Relaxed structures from a DFT study of the reaction GaCl(g) → GaCl* (adsorption of a growth species) on clean Si(111)-2×2 with adatoms

They can include metastable forms and reference structures, such as a clean host or a free molecule. Learned potentials proposed many of the starting structures, and made any amorphous part.

A slab (ClGaH12Si99), relaxed in r2SCAN+rVV10 with the first 36 atoms held:
113
Lattice="13.3149 0 0 6.6575 11.5311 0 0 0 27.5" pbc="T T F"
H 0 0 6
H 6.657 0 6
H 3.329 1.922 6
H 9.986 1.922 6
H 6.658 3.844 6
H 13.315 3.844 6
H 3.329 5.766 6
H 9.986 5.766 6
H 6.657 7.687 6
H 13.315 7.687 6
H 9.986 9.609 6
H 16.644 9.609 6
Si 0 0 7.49
Si 6.657 0 7.49
Si 3.329 1.922 7.49
Si 9.986 1.922 7.49
Si 6.658 3.844 7.49
Si 13.315 3.844 7.49
Si 3.329 5.766 7.49
Si 9.986 5.766 7.49
Si 6.657 7.687 7.49
Si 13.315 7.687 7.49
Si 9.986 9.609 7.49
Si 16.644 9.609 7.49
Si 2.219 0 8.275
Si 8.877 0 8.275
Si 5.548 1.922 8.275
Si 12.205 1.922 8.275
Si 2.219 3.844 8.275
Si 8.877 3.844 8.275
Si 5.548 5.766 8.275
Si 12.205 5.766 8.275
Si 8.877 7.687 8.275
Si 15.534 7.687 8.275
Si 5.548 9.609 8.275
Si 12.205 9.609 8.275
Si 2.211 0.007 10.632
Si 5.558 1.921 10.591
Si 12.207 1.922 10.644
Si 8.878 3.85 10.636
Si 15.525 3.838 10.63
Si 5.555 5.772 10.639
Si 12.201 5.759 10.592
Si 8.878 7.685 10.632
Si 15.534 7.691 10.633
Si 12.212 9.603 10.64
Si 18.859 9.616 10.591
Si 15.536 11.524 10.636
Si 4.444 0.021 11.379
Si 7.757 1.92 11.399
Si 4.443 3.823 11.374
Si 11.106 3.863 11.416
Si 7.774 5.773 11.444
Si 14.398 5.765 11.39
Si 11.107 7.66 11.405
Si 17.764 7.715 11.403
Si 7.743 9.609 11.389
Si 14.43 9.604 11.449
Si 17.764 11.512 11.414
Si 1.11 1.922 11.458
Si 4.467 0.061 13.726
Si 7.738 1.922 13.746
Si 4.464 3.786 13.719
Si 14.348 5.77 13.743
Si 7.692 9.604 13.743
Si 1.11 1.923 13.836
Si 11.116 3.892 13.773
Si 7.782 5.787 13.812
Si 11.127 7.605 13.765
Si 17.784 7.768 13.761
Si 14.437 9.595 13.819
Si 17.773 11.483 13.77
Si 16.641 5.773 14.171
Si 9.986 9.603 14.172
Si 10.007 1.921 14.333
Si 13.315 0.005 14.639
Si 3.33 1.924 14.643
Si 13.314 3.838 14.645
Si 6.66 3.866 14.553
Si 13.317 11.516 14.575
Si 9.973 5.752 14.699
Si 6.658 7.682 14.655
Si 13.317 7.693 14.656
Si 16.632 9.623 14.694
Si 16.652 5.805 16.445
Si 9.994 9.575 16.449
Si 9.991 1.92 16.634
Si 6.648 0.011 16.936
Si 6.643 3.829 16.906
Si 3.399 1.933 17.058
Si 13.301 4.002 17.061
Si 10.095 5.727 17.12
Si 13.247 7.543 17.062
Si 6.587 7.826 17.062
Si 16.757 9.648 17.11
Si 6.641 11.378 17.051
Si 12.229 1.925 17.312
Si 2.305 3.987 17.598
Si 5.437 5.786 17.559
Si 15.59 7.606 17.582
Si 8.93 7.77 17.585
Si 12.096 9.58 17.559
Si 8.961 11.402 17.589
Si 8.9 0.129 17.687
Si 8.895 3.703 17.699
Si 5.613 1.916 17.802
Si 12.203 5.757 18.186
Si 18.862 9.619 18.179
Si 3.362 5.788 18.862
Si 10.003 9.593 18.861
Si 9.263 1.881 19.376
Ga 6.947 2.375 19.815
Cl 6.192 4.05 20.988

A slab (ClGaH12Si99), relaxed in r2SCAN+rVV10 with the first 36 atoms held:
113
Lattice="13.3149 0 0 6.6575 11.5311 0 0 0 27.5" pbc="T T F"
H 0 0 6
H 6.657 0 6
H 3.329 1.922 6
H 9.986 1.922 6
H 6.658 3.844 6
H 13.315 3.844 6
H 3.329 5.766 6
H 9.986 5.766 6
H 6.657 7.687 6
H 13.315 7.687 6
H 9.986 9.609 6
H 16.644 9.609 6
Si 0 0 7.49
Si 6.657 0 7.49
Si 3.329 1.922 7.49
Si 9.986 1.922 7.49
Si 6.658 3.844 7.49
Si 13.315 3.844 7.49
Si 3.329 5.766 7.49
Si 9.986 5.766 7.49
Si 6.657 7.687 7.49
Si 13.315 7.687 7.49
Si 9.986 9.609 7.49
Si 16.644 9.609 7.49
Si 2.219 0 8.275
Si 8.877 0 8.275
Si 5.548 1.922 8.275
Si 12.205 1.922 8.275
Si 2.219 3.844 8.275
Si 8.877 3.844 8.275
Si 5.548 5.766 8.275
Si 12.205 5.766 8.275
Si 8.877 7.687 8.275
Si 15.534 7.687 8.275
Si 5.548 9.609 8.275
Si 12.205 9.609 8.275
Si 2.216 0 10.632
Si 5.555 1.921 10.592
Si 12.21 1.917 10.636
Si 2.221 3.835 10.639
Si 8.869 3.846 10.635
Si 5.551 5.764 10.633
Si 12.2 5.757 10.591
Si 8.868 7.685 10.64
Si 15.533 7.699 10.63
Si 12.215 9.613 10.632
Si 18.859 9.617 10.592
Si 15.533 11.529 10.644
Si 4.45 0.021 11.389
Si 1.112 1.912 11.444
Si 7.745 1.923 11.415
Si 4.457 3.82 11.403
Si 11.099 3.853 11.399
Si 7.759 5.763 11.449
Si 14.404 5.772 11.374
Si 4.451 7.71 11.389
Si 11.11 7.672 11.378
Si 7.737 9.613 11.406
Si 17.765 11.513 11.416
Si 14.425 9.609 11.457
Si 4.47 0.068 13.743
Si 11.109 3.87 13.747
Si 14.361 5.773 13.719
Si 11.133 7.632 13.725
Si 4.48 7.752 13.742
Si 1.119 1.899 13.812
Si 7.715 1.929 13.771
Si 4.493 3.777 13.761
Si 7.747 5.763 13.819
Si 7.68 9.624 13.766
Si 14.424 9.608 13.834
Si 17.784 11.491 13.774
Si 3.336 5.764 14.171
Si 9.981 9.613 14.172
Si 9.974 1.905 14.336
Si 13.331 3.831 14.553
Si 9.97 5.772 14.574
Si 13.315 7.686 14.641
Si 16.638 9.613 14.644
Si 13.319 11.528 14.639
Si 13.308 0.02 14.7
Si 3.322 1.924 14.654
Si 6.674 3.848 14.695
Si 6.66 7.683 14.656
Si 3.353 5.742 16.445
Si 9.944 9.622 16.449
Si 9.977 1.92 16.638
Si 13.307 3.865 16.907
Si 9.998 5.771 16.935
Si 6.527 0.092 17.051
Si 3.482 1.915 17.06
Si 6.631 3.729 17.11
Si 13.285 7.626 17.055
Si 6.563 7.82 17.062
Si 16.786 9.544 17.059
Si 19.88 11.46 17.121
Si 15.52 11.507 17.304
Si 2.289 3.93 17.557
Si 5.444 5.759 17.583
Si 15.611 7.544 17.598
Si 8.903 7.798 17.56
Si 12.046 9.602 17.588
Si 8.918 11.446 17.585
Si 12.07 1.979 17.703
Si 8.974 3.763 17.689
Si 12.166 5.716 17.798
Si 5.554 1.919 18.179
Si 18.853 9.618 18.186
Si 3.327 5.727 18.862
Si 9.961 9.605 18.861
Si 10.314 2.582 19.383
Ga 11.894 4.347 19.818
Cl 13.698 4.199 21.028

A slab (ClGaH12Si99), relaxed in r2SCAN+rVV10 with the first 36 atoms held:
113
Lattice="13.3149 0 0 6.6575 11.5311 0 0 0 27.5" pbc="T T F"
H 0 0 6
H 6.657 0 6
H 3.329 1.922 6
H 9.986 1.922 6
H 6.658 3.844 6
H 13.315 3.844 6
H 3.329 5.766 6
H 9.986 5.766 6
H 6.657 7.687 6
H 13.315 7.687 6
H 9.986 9.609 6
H 16.644 9.609 6
Si 0 0 7.49
Si 6.657 0 7.49
Si 3.329 1.922 7.49
Si 9.986 1.922 7.49
Si 6.658 3.844 7.49
Si 13.315 3.844 7.49
Si 3.329 5.766 7.49
Si 9.986 5.766 7.49
Si 6.657 7.687 7.49
Si 13.315 7.687 7.49
Si 9.986 9.609 7.49
Si 16.644 9.609 7.49
Si 2.219 0 8.275
Si 8.877 0 8.275
Si 5.548 1.922 8.275
Si 12.205 1.922 8.275
Si 2.219 3.844 8.275
Si 8.877 3.844 8.275
Si 5.548 5.766 8.275
Si 12.205 5.766 8.275
Si 8.877 7.687 8.275
Si 15.534 7.687 8.275
Si 5.548 9.609 8.275
Si 12.205 9.609 8.275
Si 2.221 0.009 10.639
Si 5.555 1.922 10.592
Si 12.21 1.927 10.636
Si 8.876 3.846 10.644
Si 15.531 3.844 10.631
Si 5.558 5.763 10.632
Si 12.202 5.759 10.592
Si 8.876 7.677 10.63
Si 15.526 7.691 10.641
Si 12.209 9.611 10.633
Si 18.857 9.618 10.591
Si 15.526 11.529 10.635
Si 4.457 0.023 11.404
Si 7.744 1.921 11.414
Si 14.427 1.931 11.444
Si 4.45 3.823 11.389
Si 11.108 3.863 11.415
Si 14.395 5.762 11.406
Si 4.453 7.703 11.38
Si 11.109 7.665 11.388
Si 7.746 9.603 11.375
Si 14.418 9.611 11.45
Si 17.756 11.522 11.398
Si 7.767 5.766 11.457
Si 4.469 3.776 13.742
Si 11.139 7.624 13.741
Si 4.476 7.744 13.727
Si 7.702 9.603 13.72
Si 17.765 11.506 13.746
Si 4.492 0.066 13.763
Si 7.713 1.916 13.77
Si 14.434 1.946 13.812
Si 11.127 3.887 13.772
Si 7.767 5.768 13.836
Si 14.339 5.752 13.767
Si 14.405 9.614 13.82
Si 16.639 5.762 14.172
Si 9.993 9.609 14.17
Si 9.973 1.942 14.331
Si 0.015 0.014 14.551
Si 6.659 3.847 14.638
Si 9.982 5.764 14.643
Si 6.657 7.69 14.644
Si 16.629 9.605 14.578
Si 3.322 1.919 14.656
Si 13.309 3.826 14.7
Si 13.32 7.693 14.656
Si 13.331 11.528 14.697
Si 16.601 5.76 16.45
Si 10.011 9.642 16.445
Si 9.973 1.932 16.632
Si 16.657 9.61 16.94
Si 6.647 11.514 16.905
Si 6.633 0.117 17.113
Si 3.48 1.933 17.062
Si 6.527 3.756 17.051
Si 13.224 3.917 17.12
Si 10.128 5.837 17.059
Si 13.221 7.559 17.062
Si 6.628 7.755 17.06
Si 8.862 3.872 17.316
Si 15.576 3.932 17.583
Si 5.388 5.776 17.591
Si 15.56 7.581 17.561
Si 8.955 7.836 17.6
Si 12.102 9.619 17.582
Si 8.946 11.449 17.557
Si 8.977 0.089 17.692
Si 12.065 1.869 17.699
Si 18.824 9.666 17.806
Si 5.553 1.928 18.177
Si 12.197 5.76 18.18
Si 16.616 5.768 18.862
Si 9.985 9.652 18.861
Si 10.307 1.287 19.384
Ga 18.562 11.071 19.808
Cl 7.084 11.273 20.965

A slab (ClGaH12Si99), relaxed in r2SCAN+rVV10 with the first 36 atoms held:
113
Lattice="13.3149 0 0 6.6575 11.5311 0 0 0 27.5" pbc="T T F"
H 0 0 6
H 6.657 0 6
H 3.329 1.922 6
H 9.986 1.922 6
H 6.658 3.844 6
H 13.315 3.844 6
H 3.329 5.766 6
H 9.986 5.766 6
H 6.657 7.687 6
H 13.315 7.687 6
H 9.986 9.609 6
H 16.644 9.609 6
Si 0 0 7.49
Si 6.657 0 7.49
Si 3.329 1.922 7.49
Si 9.986 1.922 7.49
Si 6.658 3.844 7.49
Si 13.315 3.844 7.49
Si 3.329 5.766 7.49
Si 9.986 5.766 7.49
Si 6.657 7.687 7.49
Si 13.315 7.687 7.49
Si 9.986 9.609 7.49
Si 16.644 9.609 7.49
Si 2.219 0 8.275
Si 8.877 0 8.275
Si 5.548 1.922 8.275
Si 12.205 1.922 8.275
Si 2.219 3.844 8.275
Si 8.877 3.844 8.275
Si 5.548 5.766 8.275
Si 12.205 5.766 8.275
Si 8.877 7.687 8.275
Si 15.534 7.687 8.275
Si 5.548 9.609 8.275
Si 12.205 9.609 8.275
Si 2.211 0.003 10.631
Si 8.877 0 10.642
Si 5.564 1.92 10.597
Si 12.212 1.918 10.638
Si 2.222 3.833 10.638
Si 8.87 3.847 10.638
Si 5.555 5.76 10.631
Si 12.197 5.751 10.593
Si 8.865 7.685 10.638
Si 15.533 7.697 10.626
Si 12.213 9.613 10.626
Si 18.853 9.622 10.597
Si 4.443 0.021 11.379
Si 7.76 1.924 11.43
Si 4.459 3.816 11.402
Si 11.096 3.844 11.411
Si 14.404 5.769 11.366
Si 4.454 7.702 11.378
Si 11.109 7.672 11.366
Si 7.733 9.613 11.402
Si 14.424 9.609 11.444
Si 17.759 11.526 11.43
Si 1.112 1.916 11.457
Si 7.761 5.764 11.457
Si 4.463 0.07 13.724
Si 14.362 5.784 13.705
Si 11.143 7.642 13.705
Si 4.486 7.745 13.724
Si 1.118 1.916 13.832
Si 7.728 1.927 13.797
Si 4.489 3.776 13.76
Si 11.12 3.886 13.767
Si 7.757 5.77 13.833
Si 7.682 9.62 13.76
Si 14.421 9.605 13.812
Si 17.776 11.5 13.796
Si 3.334 5.766 14.163
Si 9.984 9.614 14.163
Si 9.995 1.937 14.417
Si 13.336 3.858 14.576
Si 9.988 5.791 14.576
Si 13.317 7.691 14.632
Si 16.638 9.587 14.611
Si 13.298 11.516 14.611
Si 13.312 0.019 14.689
Si 3.328 1.919 14.666
Si 6.675 3.85 14.69
Si 6.655 7.686 14.665
Si 3.334 5.697 16.437
Si 9.919 9.585 16.437
Si 9.903 1.782 16.738
Si 13.286 3.97 16.939
Si 10.107 5.806 16.939
Si 6.501 0.031 16.986
Si 13.218 7.524 17.035
Si 16.746 9.492 16.986
Si 3.487 1.885 17.078
Si 6.579 3.713 17.108
Si 6.544 7.806 17.077
Si 19.894 11.401 17.108
Si 15.561 7.515 17.549
Si 12.039 9.547 17.549
Si 12.177 1.982 17.575
Si 2.283 3.895 17.557
Si 8.94 3.851 17.575
Si 5.411 5.748 17.591
Si 8.887 7.77 17.556
Si 8.927 11.407 17.591
Si 15.432 11.357 17.604
Si 12.163 5.695 18.072
Si 5.579 1.855 18.175
Si 18.787 9.604 18.173
Si 16.607 5.737 18.845
Si 9.977 9.564 18.845
Si 10.463 2.749 19.068
Ga 9.297 0.725 19.752
Cl 8.93 0.079 21.752

A slab (ClGaH12Si99), relaxed in r2SCAN+rVV10 with the first 36 atoms held:
113
Lattice="13.3149 0 0 6.6575 11.5311 0 0 0 27.5" pbc="T T F"
H 0 0 6
H 6.657 0 6
H 3.329 1.922 6
H 9.986 1.922 6
H 6.658 3.844 6
H 13.315 3.844 6
H 3.329 5.766 6
H 9.986 5.766 6
H 6.657 7.687 6
H 13.315 7.687 6
H 9.986 9.609 6
H 16.644 9.609 6
Si 0 0 7.49
Si 6.657 0 7.49
Si 3.329 1.922 7.49
Si 9.986 1.922 7.49
Si 6.658 3.844 7.49
Si 13.315 3.844 7.49
Si 3.329 5.766 7.49
Si 9.986 5.766 7.49
Si 6.657 7.687 7.49
Si 13.315 7.687 7.49
Si 9.986 9.609 7.49
Si 16.644 9.609 7.49
Si 2.219 0 8.275
Si 8.877 0 8.275
Si 5.548 1.922 8.275
Si 12.205 1.922 8.275
Si 2.219 3.844 8.275
Si 8.877 3.844 8.275
Si 5.548 5.766 8.275
Si 12.205 5.766 8.275
Si 8.877 7.687 8.275
Si 15.534 7.687 8.275
Si 5.548 9.609 8.275
Si 12.205 9.609 8.275
Si 8.877 0.009 10.625
Si 5.539 1.939 10.596
Si 12.212 1.927 10.634
Si 2.222 3.836 10.633
Si 8.874 3.859 10.641
Si 5.565 5.77 10.648
Si 12.215 5.765 10.592
Si 8.851 7.682 10.626
Si 15.543 7.688 10.639
Si 12.216 9.602 10.623
Si 18.849 9.597 10.601
Si 8.865 11.526 10.638
Si 4.454 0.011 11.359
Si 1.109 1.919 11.445
Si 7.741 1.93 11.387
Si 4.446 3.847 11.421
Si 11.108 3.871 11.401
Si 14.418 5.758 11.399
Si 4.449 7.691 11.441
Si 11.081 7.664 11.351
Si 7.727 9.602 11.414
Si 14.437 9.62 11.421
Si 17.767 11.518 11.388
Si 7.778 5.77 11.493
Si 4.492 0.037 13.694
Si 7.693 1.93 13.737
Si 14.384 5.753 13.749
Si 11.087 7.612 13.686
Si 17.796 11.47 13.738
Si 1.116 1.906 13.814
Si 4.468 3.809 13.78
Si 11.138 3.909 13.76
Si 4.465 7.71 13.813
Si 7.673 9.59 13.779
Si 14.446 9.637 13.776
Si 7.793 5.773 13.891
Si 9.985 1.919 14.179
Si 9.979 9.604 14.162
Si 16.63 5.75 14.416
Si 13.283 7.718 14.452
Si 3.347 1.886 14.563
Si 13.332 3.827 14.632
Si 16.645 9.62 14.639
Si 13.324 11.527 14.622
Si 13.315 0.007 14.663
Si 6.668 3.852 14.656
Si 10.024 5.768 14.729
Si 6.652 7.661 14.741
Si 9.884 9.626 16.437
Si 9.962 2.033 16.454
Si 16.526 5.936 16.724
Si 13.194 7.758 16.773
Si 3.515 1.854 16.913
Si 6.576 0.168 17.022
Si 6.577 3.756 17.042
Si 13.317 3.903 17.027
Si 16.773 9.737 17.028
Si 19.862 11.428 17.072
Si 10.198 5.82 17.188
Si 6.559 7.788 17.174
Si 8.914 0.179 17.547
Si 12.033 9.685 17.511
Si 8.895 11.464 17.537
Si 12.056 1.945 17.584
Si 2.317 3.764 17.566
Si 8.931 3.816 17.622
Si 8.932 7.816 17.647
Si 15.383 7.9 17.566
Si 5.375 5.725 17.71
Si 12.492 5.888 17.992
Si 5.528 1.944 18.129
Si 18.821 9.642 18.204
Si 10.005 9.678 18.844
Si 9.957 1.943 18.863
Si 3.383 5.131 19.12
Ga 14.711 6.694 19.553
Cl 14.248 7.281 21.573

A slab (ClGaH12Si99), relaxed in r2SCAN+rVV10 with the first 36 atoms held:
113
Lattice="13.3149 0 0 6.6575 11.5311 0 0 0 27.5" pbc="T T F"
H 0 0 6
H 6.657 0 6
H 3.329 1.922 6
H 9.986 1.922 6
H 6.658 3.844 6
H 13.315 3.844 6
H 3.329 5.766 6
H 9.986 5.766 6
H 6.657 7.687 6
H 13.315 7.687 6
H 9.986 9.609 6
H 16.644 9.609 6
Si 0 0 7.49
Si 6.657 0 7.49
Si 3.329 1.922 7.49
Si 9.986 1.922 7.49
Si 6.658 3.844 7.49
Si 13.315 3.844 7.49
Si 3.329 5.766 7.49
Si 9.986 5.766 7.49
Si 6.657 7.687 7.49
Si 13.315 7.687 7.49
Si 9.986 9.609 7.49
Si 16.644 9.609 7.49
Si 2.219 0 8.275
Si 8.877 0 8.275
Si 5.548 1.922 8.275
Si 12.205 1.922 8.275
Si 2.219 3.844 8.275
Si 8.877 3.844 8.275
Si 5.548 5.766 8.275
Si 12.205 5.766 8.275
Si 8.877 7.687 8.275
Si 15.534 7.687 8.275
Si 5.548 9.609 8.275
Si 12.205 9.609 8.275
Si 2.216 0.008 10.644
Si 8.87 0 10.631
Si 5.544 1.928 10.601
Si 12.222 1.944 10.623
Si 2.216 3.839 10.644
Si 8.874 3.849 10.644
Si 5.565 5.744 10.623
Si 12.201 5.76 10.601
Si 8.873 7.68 10.643
Si 15.528 7.688 10.631
Si 5.55 9.609 10.586
Si 12.192 9.609 10.624
Si 11.122 0.008 11.347
Si 4.464 7.68 11.346
Si 4.45 0.022 11.409
Si 7.743 1.922 11.405
Si 4.444 3.828 11.425
Si 11.101 3.859 11.426
Si 14.4 5.765 11.406
Si 11.108 7.665 11.408
Si 7.742 9.609 11.401
Si 14.4 9.61 11.411
Si 1.11 1.923 11.47
Si 7.767 5.765 11.47
Si 4.492 7.708 13.676
Si 17.807 11.511 13.676
Si 4.482 0.066 13.77
Si 7.683 1.919 13.762
Si 4.46 3.8 13.791
Si 11.116 3.886 13.793
Si 14.341 5.77 13.764
Si 11.14 7.621 13.77
Si 7.689 9.61 13.76
Si 14.376 9.611 13.761
Si 14.422 1.925 13.852
Si 7.764 5.764 13.852
Si 9.986 9.609 14.192
Si 9.962 1.899 14.266
Si 16.62 5.787 14.264
Si 16.634 9.609 14.351
Si 13.303 0.005 14.661
Si 3.32 1.921 14.674
Si 6.657 3.847 14.674
Si 13.314 3.841 14.676
Si 9.977 5.767 14.674
Si 6.646 7.684 14.661
Si 13.33 7.704 14.678
Si 13.329 11.518 14.68
Si 9.972 1.846 16.547
Si 16.629 5.857 16.545
Si 9.951 9.617 16.469
Si 16.68 9.613 16.641
Si 6.609 0.092 17.099
Si 3.472 1.935 17.076
Si 6.594 3.706 17.071
Si 13.251 3.988 17.076
Si 10.127 5.761 17.076
Si 13.266 7.604 17.095
Si 6.576 7.747 17.076
Si 19.89 11.48 17.075
Si 12.091 1.966 17.631
Si 8.936 3.732 17.605
Si 15.594 3.964 17.601
Si 5.434 5.729 17.629
Si 8.922 7.785 17.608
Si 12.068 9.613 17.586
Si 8.921 11.443 17.609
Si 15.592 7.777 17.766
Si 18.68 9.613 17.846
Si 15.593 11.447 17.77
Si 5.559 1.906 18.181
Si 12.216 5.791 18.176
Si 9.979 9.612 18.879
Si 10.007 1.936 18.956
Si 3.349 5.76 18.952
Ga 16.7 9.621 19.456
Cl 16.753 9.61 21.627

A slab (ClGaH12Si99), relaxed in r2SCAN+rVV10 with the first 36 atoms held:
113
Lattice="13.3149 0 0 6.6575 11.5311 0 0 0 27.5" pbc="T T F"
H 0 0 6
H 6.657 0 6
H 3.329 1.922 6
H 9.986 1.922 6
H 6.658 3.844 6
H 13.315 3.844 6
H 3.329 5.766 6
H 9.986 5.766 6
H 6.657 7.687 6
H 13.315 7.687 6
H 9.986 9.609 6
H 16.644 9.609 6
Si 0 0 7.49
Si 6.657 0 7.49
Si 3.329 1.922 7.49
Si 9.986 1.922 7.49
Si 6.658 3.844 7.49
Si 13.315 3.844 7.49
Si 3.329 5.766 7.49
Si 9.986 5.766 7.49
Si 6.657 7.687 7.49
Si 13.315 7.687 7.49
Si 9.986 9.609 7.49
Si 16.644 9.609 7.49
Si 2.219 0 8.275
Si 8.877 0 8.275
Si 5.548 1.922 8.275
Si 12.205 1.922 8.275
Si 2.219 3.844 8.275
Si 8.877 3.844 8.275
Si 5.548 5.766 8.275
Si 12.205 5.766 8.275
Si 8.877 7.687 8.275
Si 15.534 7.687 8.275
Si 5.548 9.609 8.275
Si 12.205 9.609 8.275
Si 2.217 0.009 10.636
Si 5.546 1.918 10.592
Si 12.214 1.92 10.636
Si 8.874 3.848 10.634
Si 15.528 3.837 10.636
Si 5.552 5.766 10.634
Si 12.21 5.766 10.592
Si 8.874 7.684 10.634
Si 15.527 7.694 10.636
Si 12.214 9.612 10.636
Si 18.861 9.613 10.591
Si 15.531 11.522 10.636
Si 4.448 0.017 11.405
Si 7.744 1.918 11.39
Si 4.446 3.822 11.39
Si 11.111 3.861 11.39
Si 7.767 5.765 11.446
Si 14.405 5.766 11.405
Si 11.111 7.67 11.39
Si 17.76 7.709 11.389
Si 7.745 9.614 11.389
Si 17.763 11.514 11.403
Si 1.11 1.922 11.464
Si 14.424 9.609 11.464
Si 7.689 1.914 13.741
Si 4.471 3.772 13.74
Si 11.141 3.908 13.741
Si 11.142 7.623 13.74
Si 17.785 7.76 13.739
Si 7.689 9.618 13.739
Si 4.468 0.053 13.763
Si 1.109 1.923 13.843
Si 7.766 5.767 13.811
Si 14.364 5.766 13.764
Si 14.424 9.61 13.843
Si 17.784 11.477 13.761
Si 9.978 1.936 14.199
Si 3.349 5.766 14.201
Si 9.976 9.592 14.201
Si 6.659 3.847 14.619
Si 9.983 5.766 14.62
Si 6.658 7.687 14.617
Si 13.315 0.009 14.664
Si 3.321 1.917 14.665
Si 13.323 3.84 14.666
Si 13.323 7.692 14.665
Si 16.636 9.614 14.664
Si 13.314 11.523 14.666
Si 9.98 1.933 16.475
Si 16.643 5.769 16.476
Si 9.982 9.61 16.475
Si 6.576 3.71 17.001
Si 10.142 5.769 17.002
Si 6.577 7.826 16.997
Si 6.578 0.128 17.071
Si 3.475 1.921 17.069
Si 13.243 3.976 17.071
Si 13.242 7.56 17.07
Si 16.791 9.617 17.067
Si 19.892 11.407 17.067
Si 8.926 0.102 17.582
Si 12.092 1.93 17.582
Si 8.898 3.805 17.644
Si 2.279 3.94 17.582
Si 5.504 5.769 17.649
Si 15.592 7.598 17.581
Si 8.896 7.728 17.649
Si 12.092 9.606 17.582
Si 8.925 11.436 17.581
Si 5.555 1.941 18.179
Si 12.185 5.768 18.179
Si 5.556 9.594 18.178
Si 9.975 1.94 18.871
Si 3.351 5.769 18.872
Si 9.972 9.593 18.871
Ga 7.755 5.774 19.472
Cl 7.775 5.724 21.651
